Calculated properties

According to DFT-r2SCAN, the neutral nitrogen vacancy (V_N) in La₂GaN₃ (C2/c, monoclinic) has a change in total cell magnetization due to one vacancy of 1 μB. According to DFT-r2SCAN, the neutral gallium vacancy (V_Ga) in RbMnGaF₆ (P312, trigonal) has a change in total cell magnetization due to one vacancy of -3 μB. According to DFT-r2SCAN, the neutral nitrogen vacancy (V_N) in half-Heusler lithium zinc nitride has a change in total cell magnetization due to one vacancy of 0.00 μB. At the r²SCAN+rVV10 level, the neutral selenium vacancy (V_Se) in Al₂Te₂Se (Imm2, orthorhombic) shows a change in total cell magnetization due to one vacancy of 0.00 μB. At the DFT-r2SCAN level, the neutral calcium vacancy (V_Ca) in Ca₃PtBi₂ (Pnma, orthorhombic) shows a change in total cell magnetization due to one vacancy of 0.00 μB. At the r²SCAN+U level, the neutral oxygen vacancy (V_O) in perovskite YTiO₃ (Pnma, orthorhombic) shows a change in total cell magnetization due to one vacancy of 0.00 μB. According to r²SCAN+U, a neutral O vacancy in ZnMnSi2O6 (P21/c) has a change in total cell magnetization due to one vacancy of 0.00 μB. According to DFT-r2SCAN, the neutral nitrogen vacancy (V_N) in HgThN (P4/nmm, tetragonal) has a change in total cell magnetization due to one vacancy of 0.00 μB.